{"formula": "α-quartz SiO2(0001) with 9.7 F per nm²", "case": "band of the Si-F stretch of F bonded to Si (the lower in wavenumber of 2 such; one mode per cell), 1.4 nm² surface cell", "xc": "rev-vdW-DF2", "remark": "such values missed their lab check in r2SCAN+rVV10", "harmonic frequency [1/cm]": 903}